First-principles data

Within r²SCAN+rVV10, HCl adsorbed on bare monoclinic HfO2(001) (coverage 0.95 per nm², reacted: split into Cl (on Hf) and H (on O), 1 Cl-H bond opened) (remark: the surface is metastable, as it has a lower form) is found to have an adsorbate Bader charge (all original atoms) of -0.07 e and a VL shift upon adsorption of 0.27 eV.